Simulation summary

## Be$_{2}$H$_{3}$BO$_{5}$ [P1], neutral vacancy on the oxygen sublattice (V$_{\mathrm{O}}$) (site 2 of 5), 33-atom supercell, referenced to the pure elements
r2SCAN+D3(BJ) results
formation energy: 7.4 eV

## W3MoS3Se5 [P3m1], neutral S vacancy (site 3 of 3), 36-atom cell, from the pure elements
rev-vdW-DF2 results
formation energy: 3.7 eV

## C15 Al$_{2}$Sc [Fd$\bar{3}$m], neutral vacancy on the scandium sublattice (V$_{\mathrm{Sc}}$), supercell size: 24 atoms, chemical potential limit: Sc-rich
r2SCAN results
formation energy: 2.5 eV

## K2Na3AuO4 [C2/m], neutral K vacancy, 30-atom cell, from the pure elements
r2SCAN+D3(BJ)-ATM results
formation energy: 2.6 eV

## SnSi$_{7}$Ge$_{8}$ [Amm2], neutral vacancy on the silicon sublattice (V$_{\mathrm{Si}}$) (site 3 of 4), 48-atom supercell, referenced to the pure elements
r2SCAN results
remark: doubtful
formation energy: 3.2 eV

## PbCoIrO$_{6}$ [P312], neutral oxygen self-interstitial (O$_{\mathrm{i}}$), 27-atom supercell, referenced to the pure elements
PBEsol results
remark: doubtful
formation energy: 1.2 eV

## Zr$_{3}$Hf$_{4}$C$_{7}$ [R$\bar{3}$m], neutral zirconium-on-hafnium antisite (Zr$_{\mathrm{Hf}}$) (site 1 of 2), 42-atom supercell, referenced to the pure elements
HSE06 results
remark: doubtful: it includes the strain energy of another functional's geometry
formation energy: 0.1 eV

## Au4In3Sn3Sb2 [Cm], neutral Au vacancy (next to 5 In and 3 Sb), 36-atom cell, from the pure elements
HSE06 results
remark: doubtful: it includes the strain energy of another functional's geometry
formation energy: 0.8 eV